Simulation summary

Compound  Case  Theory  Lowest ω_opt(Γ) (< 0 if imaginary) [cm-1]
B2 ruthenium monosilicide  (001) biaxial strain, ε = +2%  DFT-PBEsol  213.6